chromium oxide (Cr₅O₁₂) (space group R3̄)
functional: r²SCAN+U
density: 3.02 g/cm³
E_hull (compound itself excluded from the hull): -7 meV/atom

NaNb₂CS₂ (space group P6₃/mmc)
functional: PBEsol
density: 5.15 g/cm³
E_hull (compound itself excluded from the hull): 36 meV/atom
N(EF): 0.25 per eV per atom

Ti3Mo3Si2 (space group R32)
functional: r²SCAN
density: 6.82 g/cm³
E_hull (compound itself excluded from the hull): 57 meV/atom
cohesive energy: 5.54 eV/atom
N(EF): 0.82 per eV per atom

Y₅GeS₄ (space group I4/m)
functional: PBEsol
density: 5.05 g/cm³
E_hull (compound itself excluded from the hull): 2 meV/atom
N(EF): 0.34 per eV per atom

NaGdFe₂Ti₄O₁₂ (space group P4₂mc)
functional: r²SCAN+U
density: 5.25 g/cm³
E_hull (compound itself excluded from the hull): 10 meV/atom

calcium osmium oxide (CaOs₂O₆) (space group P4₂/mnm)
functional: r²SCAN
density: 8.09 g/cm³
E_hull (compound itself excluded from the hull): 23 meV/atom
cohesive energy: 5.57 eV/atom

Ti6ReN4 (space group I4/mmm)
functional: PBEsol
density: 7.25 g/cm³
E_hull (compound itself excluded from the hull): 48 meV/atom
N(EF): 0.43 per eV per atom

intermetallic CaLaY₂ (space group R3̄m)
functional: r²SCAN
density: 4.09 g/cm³
E_hull (compound itself excluded from the hull): 84 meV/atom
cohesive energy: 3.48 eV/atom
N(EF): 1.31 per eV per atom

magnesium zirconium oxide (Mg₂Zr₇O₁₆) (space group P1̄)
functional: r²SCAN
density: 5.35 g/cm³
E_hull (compound itself excluded from the hull): 75 meV/atom
cohesive energy: 7.08 eV/atom

KMn4GeAs2 (space group P4/mmm)
functional: r²SCAN
density: 4.71 g/cm³
E_hull (compound itself excluded from the hull): 30 meV/atom
cohesive energy: 3.36 eV/atom
N(EF): 0.36 per eV per atom

hafnium selenide (HfSe) (space group P6̄m2)
functional: r²SCAN
density: 11.09 g/cm³
N(EF): 0.06 per eV per atom

tungsten molybdenum telluride (W₇MoTe₁₆) (space group P6̄m2)
functional: HSE06
density: 8.73 g/cm³
E_hull (compound itself excluded from the hull): 27 meV/atom